Computed values

Compound & Space group & System & Functional & Remark & Result \\
\hline
A15 Ti3Ir & Pm-3n & - & OFR2 & - & density of states within about 0.4 eV of the Fermi energy 1.321 states/eV per atom \\
NbCu2 & I4/mmm & (101) surface, 10.5 Å film & optB86b-vdW & - & E_vac − EF 4.6 eV \\
Ti2Nb2C3N & R-3m & (11-20) facet, 4.6 Å slab & HSE06 & doubtful: it includes the strain energy of another functional's geometry & E_surf 3.5 J/m² \\
HfCuGeSi & P4/nmm & neutral Hf interstitial, 32-atom cell, from the pure elements & HSE06 & doubtful: it includes the strain energy of another functional's geometry & ΔEf 3.2 eV \\
In2Al2GaP3S3 & Pmm2 & - & r²SCAN & - & enthalpy of formation -0.7 eV per atom \\
BeAg2SnS4 & I-42m & - & HSE06 & - & enthalpy of formation -0.5 eV per atom \\
MgCdGe2P4 & I-4 & Ag substitutional on Cd, on 1 of 5 sublattice sites & r²SCAN+rVV10 & doubtful: the moment doesn't fit the electron count, so bands are partly filled on this k-mesh & total spin magnetic moment of the cell 0.750 μ_B; maximum local spin moment 0.099 μ_B \\
NbW2MoS8 & Pmm2 & Bi substitutional on W (site 2 of 2), on 1 of 4 sublattice sites & PBEsol & doubtful: it includes the strain energy of another functional's geometry & substitutional energy 5.9 eV \\
Pt5PdCu4 & P4/mmm & - & PBEsol & - & enthalpy of formation -0.1 eV per atom \\
Ti4N3 & I4/mmm & - & PET-OMAD-S (machine-learned potential) & - & enthalpy of formation -1.8 eV per atom \\
Pd5Zn2Si & Pbam & (100) facet, 5.4 Å slab & HSE12s & - & E_vac − EF 4.3 eV \\
Ta2MoPd & P4/mmm & (110) facet, 11.4 Å slab & r²SCAN-L & doubtful & density of states within about 0.2 eV of the Fermi energy 0.746 states/eV per atom \\
Sr3Mg2Al4 & C2/m & (010) surface, 9.6 Å film & PBEsol & - & mean NN distance 2.937 Å; geometric slab thickness excluding atomic radii 7.391 Å; smallest interatomic separation 2.627 Å \\
Ga4AlP3Sb2 & Cm & Pb substituting for Ga (site 2 of 4), 1 in 12 & PET-MAD-S 1.6 (machine-learned potential) & - & substitutional energy 1.6 eV \\
MgNi2AuN & P4/mmm & - & HSE06 & - & density of states within about 0.4 eV of the Fermi energy 0.357 states/eV per atom; VRH shear modulus G 63.66 GPa; VRH Young's modulus 168.7 GPa; single-crystal elastic constant C11 271.8 GPa; single-crystal elastic constant C12 140.9 GPa; single-crystal elastic constant C13 85.44 GPa \\
Hf4ZrS4Se6 & Cm & two-dimensional (2D) nanosheet, layer count 1 & HSE06+D3(BJ) & - & computed minimum direct energy gap 1.470 eV \\